Computed values

[DFT-PBEsol] Ti-W compound TiW2 (space group Fd-3m, cubic): bulk resistivity at room temperature = 12.4 micro-ohm cm
[DFT (LDA)] W-Ir compound WIr (space group P4/mmm, tetragonal): ρλ figure of merit for basal-plane transport = 7.174 10⁻¹⁶ Ω m², ρλ product along [001] = 9.295 10⁻¹⁶ Ω m²
[DFT-PBEsol] Ba2Nb2Se2OF2 (space group I4/mmm, tetragonal): heat of formation = -2.27 eV atom⁻¹
[DFT-PBEsol] Ta2Nb3C2N3 (space group P-6m2, hexagonal): elastic constant C33 = 824.4 GPa, elastic constant C44 = 163.4 GPa, ν_VRH = 0.247, longitudinal acoustic velocity (polycrystalline average) = 7.375 km s⁻¹, shear sound speed (polycrystalline) = 4.276 km s⁻¹, Debye temperature derived from elastic moduli = 637.3 K
[TM] Nb-Ni-Co compound NbNiCo4 (space group F-43m, cubic) (remark: doubtful): heat of formation = -0.05 eV atom⁻¹
[M06] Na2GeMoN4 (space group I-4, tetragonal), +0.8% uniaxial strain along [001]: theoretical minimum direct energy gap = 3.954 eV
[DFT-HSE06] RbKPdBr3Cl (space group Pm, monoclinic): maximum zone-centre vibrational frequency of the computational cell = 299.0 cm-1, RbKPdBr4–RbKPdCl4 mixing energy (Pmmm endmembers as reference) = 1.220 meV atom⁻¹
[DFT (LDA)] GeSn2S5Se (space group P3m1, trigonal): volume per atom = 21.3 Å^3/atom
[EAM (force field)] Pd-Ni compound Pd7Ni (space group Fm-3m, cubic): lowest zone-centre optic mode frequency (negative when imaginary) = 75.77 cm-1
[DFT-HSE06] Ag-Cu compound Ag7Cu (space group Fmmm, orthorhombic): volume per atom = 17.1 Å^3/atom
[PET-OMat-S (machine-learned potential)] copper zinc aluminum selenide (CuZn2AlSe4) (space group I-42m, tetragonal): Hill shear modulus = 28.70 GPa, Young's modulus (Voigt–Reuss–Hill average) = 74.21 GPa, elastic constant C11 = 83.82 GPa, elastic constant C12 = 47.32 GPa, elastic constant C13 = 47.80 GPa, elastic constant C33 = 83.74 GPa
[DFT-PBEsol] CdZnSi2SbP3 (space group P1, triclinic), at 6 GPa (remark: without LO-TO splitting): highest-frequency Γ mode without LO–TO splitting = 515 cm-1
[DFT-PBEsol] lanthanum rhodium zinc germanide (LaRhZnGe2) (space group I-4m2, tetragonal) (remark: doubtful: two programs disagree under PBEsol): shear sound speed (polycrystalline) = 2.405 km s⁻¹, Debye temperature derived from elastic moduli = 303.3 K
[HISS] SbRh3 (space group Pm-3m, cubic), +2.4% biaxial strain in the (001) plane, other dimensions held (remark: without LO-TO splitting): highest-frequency Γ mode without LO–TO splitting = 235 cm-1
[DFT-HSE06] hexagonal barium bromide, +3% uniaxial strain along [1-100]: theoretical minimum direct energy gap = 4.916 eV
[PBEsol+U] Mg4HgSe2Te3 (space group Imm2): hole effective mass (harmonic mean over directions) = 0.372 mₑ